First-principles data

Q: What does HISS give for Ni4Ru5Nb3 (space group Pmmm, no. 47)?
A: The calculated bandgap energy is 0.0 eV.

Task: estimate the LDA+U result for Lu3O8 (space group P-62m) (on the lattice of U3O8).
Answer: calculated bandgap energy 0.0 eV

Q: What does HISS give for HfSnZnN (space group Cmcm)?
A: The calculated bandgap energy is 0.0 eV.

Task: estimate the LDA result for BiHfMg2O6 (space group R3, no. 146) ((0001) plane strained biaxially by +2.4%, remaining dimensions unchanged).
Answer: calculated bandgap energy 0.0 eV

Task: estimate the evGW0@r2SCAN result for ordered MgS0.2Se0.8 (space group Immm, no. 71).
Answer: calculated bandgap energy 3.4 eV

Task: estimate the HSE12s result for Ca2BiI (space group R-3m).
Answer: calculated bandgap energy 1.6 eV

Task: estimate the AM05 result for CdPb6S7 (space group I4/mmm, no. 139) ((001) plane strained biaxially by +1%, remaining dimensions unchanged).
Answer: calculated bandgap energy 0.8 eV

Task: estimate the HSE06+D3 result for In2Zn2S5 (space group R3m, no. 160) (-2.25% biaxial strain parallel to (11-20)).
Answer: calculated bandgap energy 1.2 eV
Measurements on unstrained In2Zn2S5 (IIIa, R3m) find a band gap of 2.5 eV (300 K, direct, E perpendicular to c, reflection).

Q: What does LDA give for C6H8N2O2S (space group P2_1/c, no. 14)?
A: The calculated bandgap energy is 3.0 eV.

Task: estimate the HSE12 result for Ga2Pd4Mg3 (space group P-3m1, no. 164) (+2.4% biaxial strain parallel to (0001)).
Answer: calculated bandgap energy 0.0 eV

Task: estimate the r2SCAN result for Ag3Hf (space group P4/nmm, no. 129).
Answer: calculated bandgap energy 0.0 eV

Q: What does r2SCAN give for Ru3ScZr2 (space group Immm, no. 71)?
A: The calculated bandgap energy is 0.0 eV.